r2SCAN meta-GGA gives CdZnTe2 in R-3m a formation energy of -0.3 eV per atom.